DFT results

DFT-PBEsol run on Ga2NP in Cm, (010) surface, 5.3 Å film finished: ionization potential (IP) = 5.37 eV
DFT-PBEsol run on Br4I2K2Ti (001) surface in C2/m, monoclinic, 18.7 Å thick film finished: ionization potential (IP) = 5.95 eV
DFT-HSE06 run on Sr2Ag2ZrS5 (strontium silver zirconium sulfide) in C2/m, monoclinic, (010) slab, 3.9 Å thick film finished: ionization potential (IP) = 6.45 eV
optB86b-vdW run on CsFI (101) surface in I4/mmm, tetragonal, 8.5 Å thick film finished: ionization potential (IP) = 4.51 eV
DFT-PBEsol run on BaVNiAs2 (barium vanadium nickel arsenide) in I-4m2, tetragonal, (100) slab, 4.0 Å thick film finished: ionization potential (IP) = 4.30 eV
DFT-r2SCAN run on CuAlSe2 (copper aluminum diselenide) in P42/m, tetragonal, (101) slab, 12.5 Å thick film finished: ionization potential (IP) = 5.88 eV
optPBE-vdW run on CsPbBiCl6 (cesium lead bismuth chloride) in P312, trigonal, (11-20) slab, 14.6 Å thick film finished: ionization potential (IP) = 7.09 eV
DFT-PBEsol run on GaAl2N3 (gallium aluminum nitride) in C2/m, monoclinic, (100) slab, 6.2 Å thick film finished: ionization potential (IP) = 4.75 eV
DFT-r2SCAN run on KLiCrO4 (potassium lithium chromium oxide) in I-4, tetragonal, (100) slab, 8.3 Å thick film finished: ionization potential (IP) = 7.07 eV
SCAN run on Li2O in P42/mnm, (001) surface, 4.6 Å film finished: ionization potential (IP) = 4.93 eV
DFT-PBEsol run on Be4CdTe5 (beryllium cadmium telluride) in I-4m2, tetragonal, (100) slab, 6.1 Å thick film finished: ionization potential (IP) = 4.82 eV
DFT (LDA) run on Ca2MnI6 (calcium manganese iodide), ultrathin sheet finished: ionization potential (IP) = 6.08 eV
r2SCAN+SOC run on F4La2S2Sr (100) surface in I4/mmm, tetragonal, 6.0 Å thick film finished: ionization potential (IP) = 4.55 eV
DFT-HSE06 run on Cs5AuBr4 (cesium gold bromide) in I4/mmm, tetragonal, (100) slab, 10.2 Å thick film finished: ionization potential (IP) = 4.60 eV
DFT-HSE06 run on MgCuP in P4/nmm, (001) surface, 18.3 Å film finished: ionization potential (IP) = 3.27 eV
DFT-PBEsol run on AgSbS2 (silver antimony sulfide) in P2/c, monoclinic, (001) slab, 5.4 Å thick film finished: ionization potential (IP) = 5.04 eV
HISS run on scheelite-type ScVO4 in I41/a, (001) surface, 13.2 Å film finished: ionization potential (IP) = 9.65 eV
HISS run on In2TeSe in Cm, sheet, 2 layers (remark: doubtful) finished: ionization potential (IP) = 5.74 eV
DFT-HSE06 run on Cs2KI3 (cesium potassium iodide), (11-20)-oriented film, ~10 Å thick ({110} of the parent cubic lattice), outermost Cs replaced by Na finished: ionization potential (IP) = 6.09 eV
r2SCAN+D3(BJ) run on As4BGa2In (11-20) surface in R3m, rhombohedral, 3.9 Å thick film finished: ionization potential (IP) = 5.53 eV
SCAN+rVV10 run on Ca2BiF (calcium bismuth fluoride) in P4/nmm, tetragonal, (001) slab, 8.8 Å thick film finished: ionization potential (IP) = 3.27 eV
TASK run on BeCd2SeTe2 (010) surface in Imm2, orthorhombic, 8.5 Å thick film finished: ionization potential (IP) = 5.25 eV
N12-SX run on Cs2NaScH6 (cesium sodium scandium hydride) in Fm-3m, cubic, (110) slab, 6.3 Å thick film finished: ionization potential (IP) = 5.15 eV
HISS run on Sr2SiO4 in Fddd, (010) surface, 7.6 Å film finished: ionization potential (IP) = 6.53 eV
DFT-PBEsol run on B2Ba2MnO6 (100) surface in C2/m, monoclinic, 12.5 Å thick film (remark: not the ground state) finished: ionization potential (IP) = 2.13 eV
DFT-PBEsol run on Ba2ThCu2Se5 (barium thorium copper selenide) in C2/m, monoclinic, (010) slab, 8.4 Å thick film finished: ionization potential (IP) = 4.12 eV
DFT-HSE06 run on ZrS2Br2, neutral S-on-Br antisite in a sheet, 30-atom cell (remark: doubtful) finished: ionization potential (IP) = 6.74 eV
TASK run on AsGa2Sb (110) surface in I-42d, tetragonal, 8.4 Å thick film finished: ionization potential (IP) = 4.92 eV
DFT-HSE06 run on AsCs2F6Rb (110) surface in Fm-3m, cubic, 10.0 Å thick film finished: ionization potential (IP) = 5.95 eV
HSEsol+SOC run on Hf3Zr2S2Se8 in Cm, sheet, 2 layers finished: ionization potential (IP) = 6.08 eV
HSE12 run on Mg5CdS6 (magnesium cadmium sulfide) in C2/m, monoclinic, (010) slab, 11.1 Å thick film finished: ionization potential (IP) = 5.77 eV
DFT-PBEsol run on RbNaHg2Br6 (rubidium sodium mercury bromide) in R-3, rhombohedral, (11-20) slab, 3.6 Å thick film (remark: doubtful: the cells may differ in a second way, such as a distortion that only some of them made, so their differences needn't come from the stated change) finished: ionization potential (IP) = 6.46 eV